Calculated properties

When CdTi₅ (space group P2/m, #10) is calculated with PBEsol, the V/N is 17.1 Å³ per atom.

When AuV (space group P2₁/m, #11) is calculated with PBEsol, the transverse wave speed c_T in a polycrystalline solid is 1.592 km s⁻¹ and the Debye temperature from elastic constants is 217.3 K.

We ran B3PW91 on In2B2AsP3 (space group Pm) and found that its calculated band gap is 1.10 eV.

When MoHf₃N₄ (space group I4/mmm, #139) is calculated with PBEsol, the average DOS within approximately ±0.2 eV of the Fermi level is 0.515 states/eV per atom, the VRH shear modulus G is 136.3 GPa, the Hill-averaged Young's modulus is 354.5 GPa, the elastic stiffness constant C11 is 609.4 GPa, the elastic stiffness constant C12 is 148.3 GPa and the elastic stiffness constant C13 is 116.0 GPa.

When RuCs₂ClBr₅ (space group I4mm, #107) is calculated with r2SCAN (remark: without LO-TO splitting), the maximum zone-center phonon frequency (no LO-TO splitting) is 303 cm^-1.

We ran rVV10 on Ga₂AlP₃Ge₃S₃ (space group P31m, #157) and found that its calculated band gap is 0.71 eV.

When Cu₂NiPt (space group P4/mmm, #123) is calculated with PBEsol, the incompressibility is 213 GPa.

We ran evGW0@r²SCAN on InAl₃GaBAs₆ (space group Cm, #8) and found that its calculated band gap is 1.12 eV.